r2SCAN meta-GGA predicts that Nd2Ta2O7Cl2 (C2/m) has a b-axis hole effective mass of 1.3 m0, a m* of holes at 16° from the a-axis of 3.5 m0 and a mh* (16° from c*) of 12 m0. r2SCAN+rVV10 predicts that tetragonal Ba5OSe4 (I4, No. 79) has a valence-band hole effective mass within the ab plane of 0.72 m0 and a hole effective mass along c of 3.1 m0. r2SCAN+rVV10 gives orthorhombic Fr2MnPo2 (Ibam, No. 72) an a-axis hole mass mh,a of 2.2 m0 and a hole effective mass along c of 3.0 m0. r2SCAN meta-GGA gives tetragonal MgInAlO4 (P4_122, No. 91) a valence-band hole effective mass within the ab plane of 2.5 m0 and a hole effective mass along c of 2.5 m0. r2SCAN+rVV10 predicts that P4S3I2 (P-1) has a hole effective mass at 18° from [110] of 3.4 m0, a hole effective mass at 33° from [1−10] of 4.5 m0 and a hole effective mass at 2° from [1−11] of 10 m0. r2SCAN+rVV10 gives monoclinic Rb2CrVS4 (C2/c, No. 15) a b-axis hole effective mass of 29 m0 and a m* of holes at 13° from the a-axis of 30 m0. r2SCAN meta-GGA gives triclinic SmMoO4Br (P-1, No. 2) an a-axis hole mass mh,a of 0.46 m0. r2SCAN+rVV10 gives RbInSe2 (C2/c) a b-axis hole effective mass of 1.3 m0, an a-axis hole mass mh,a of 1.3 m0 and an effective hole mass along the ab-plane normal of 21 m0.